Ba2LaTaO6 (C2/m, #12), uniaxial strain ε = -1% along [100] by MS-B86bl => calculated electronic band gap 3.86 eV